Simulation summary

| crystal | symmetry | functional | result |
|---|---|---|---|
| MnBrF | P21/m | DFT-HSE06 | theoretical smallest direct gap 4.57 eV |
| Cs2AgPdCl5 | P4/mmm | DFT-HSE06 | theoretical smallest direct gap 2.18 eV; theoretical E_g (with SOC) 1.49 eV |